formula; case; functional; remark; log10 of the ratio of the uptake rate on W(110) to that on Si3N4 at 150 °C; log10 of the ratio of the uptake rate on W(110) to that on Si3N4 at 250 °C; log10 of the ratio of the uptake rate on W(110) to that on Si3N4 at 350 °C
bare W(110) versus amorphous Si3N4 with surface densities of 4.3 nm⁻² NH2 and 4.3 nm⁻² NH; initial uptake of trichloro(cyclopentadienyl)hafnium with no inhibitor, precursor pressure at the surface 10 Pa; transition-state theory on rev-vdW-DF2//r²SCAN+rVV10 (no better than guessing on published processes); "this method missed its lab check on sticking probabilities; first steps on ideal surfaces, not a film's selectivity; one patch of a glass that a learned potential made; the slab has a lower form; this approach missed its lab check on selectivity; uptake on W(110) may be too high"; 2.1; 3.0; 3.7